First-principles data

Task: estimate the transition-state theory on ωB97M-V//r²SCAN+rVV10 result for the etch step (*Si)SiH2Cl + HF(g) → *SiH + SiH2ClF(g) (HF breaking the last Si-Si back bond) on Si(111) whose top-layer Si atoms each carry one H (simulation cell with a 1.15 nm² cross-section parallel to the surface) (remark: r2SCAN+rVV10 missed its lab check on barriers).
Answer: base-10 logarithm of the forward rate per unoccupied site in s⁻¹, from the gas at 1 Torr, 25 °C -21.2, base-10 logarithm of the forward rate per unoccupied site in s⁻¹, from the gas at 1 Torr, 250 °C -11.0, base-10 logarithm of the forward rate per unoccupied site in s⁻¹, from the gas at 1 Torr, 600 °C -5.5, common logarithm of the elementary-step rate constant in s⁻¹ at 25 °C, referenced to the adsorbed state -15.3 and common logarithm of the elementary-step rate constant in s⁻¹ at 250 °C, referenced to the adsorbed state -3.8

Task: estimate the r²SCAN result for a fluorine interstitial in zinc blende SiGe (an ordered alloy, charge -1, C3v symmetry, local vibrational mode: the highest of 3, mainly a stretch of Si-F, in a phonon gap) (remark: its lab check passed, but had no case like this; the cell may be too small; may depend on the cell's size and k-points).
Answer: harmonic frequency shift on substituting ³⁰Si for ²⁸Si at a neighboring site 1.85 Å from the defect F atom -3.1 cm⁻¹

Q: What does CCSD(T)//ωB97X-D3(BJ) give for the dissociative attachment process e + COBr → O + CBr⁻ in the gas phase (remark: not checked against measurements)?
A: The 0 K thermochemical limit for the reaction is 6.06 eV.

Task: estimate the ωB97M-V without VV10//ωB97X-D3(BJ) result for gaseous PH2I (name: iodophosphine) (remark: not checked against measurements).
Answer: average static electronic dipole polarizability 9.48 Å3